Formula & Symmetry & System & Functional & Calculated band gap E$_g$ [eV] \\
\hline
LiTi4Ru6SnSb3 & R3m & no spin & r2SCAN+rVV10 & 0.57 \\
V$_4$O$_9$ & Pnma & - & DFT-r2SCAN & 0.00 \\
Ba$_4$Zr$_3$TiO$_{12}$ & P4/mmm & - & DFT-HSE06 & 3.33 \\
LiCrO$_2$ & Pnma & - & DFT-HSE06 & 4.78 \\